Simulation summary

Calculations on AlInGa4Te3S3 (Cm) with rev-vdW-DF2 yield a mixing enthalpy with respect to Cm In2Ga4Te3S3 and Cm Al2Ga4Te3S3 of -15.03 meV atom⁻¹.